- α-cristobalite SiO2(101) with 4.9 F per nm², Hf atom (bonded to 4 Cl, and to F of the surface) of intact adsorbed HfCl4, coverage 0.61 per nm²: HSE06 ΔSCF on r2SCAN+rVV10 geometries (remark: its lab check passed, but had no case like this; its calibration, in a metal, may not carry over; less sure for a transition metal in a compound) core-level Hf 4f7/2 binding energy (from the vacuum level of the adsorbate-free surface, calibrated to one measured line) 23.68 eV
- am-InGaZnO4, Ga atom (bonded to 4 O at 1.83 to 1.88 Å), quenched sample no. 4, free of defects: r2SCAN (remark: such values missed their lab check; a learned potential made the glass) quadrupole coupling C_Q of ⁷¹Ga 15.5 MHz, field-gradient asymmetry η 0.52
- Ir(111), with a quarter layer of O in fcc hollows (2×2), C atom (bonded to H, C and N, and to O of the surface) of intact adsorbed pyrrole, coverage 0.98 per nm²: RPBE ΔSCF on r2SCAN+rVV10 geometries (remark: not checked against measurements; a bond of the surface opens) core-level C 1s binding-energy shift (relative to C bonded to H, N and C in gaseous pyrrole, after adding the adsorbate-free surface's work function) 1.18 eV
- pristine Ru(0001), Ga atom (bonded to 3 Cl, and to 3 Ru of the surface) of intact adsorbed GaCl3, surface coverage 0.99 nm⁻²: r2SCAN ΔSCF on r2SCAN+rVV10 geometries (remark: its lab check passed, but had no case like this; its calibration, in a metal, may not carry over; at best metastable, as a reacted form is lower) core-level Ga 2p3/2 binding energy (from the Fermi level, calibrated to one measured line) 1117.42 eV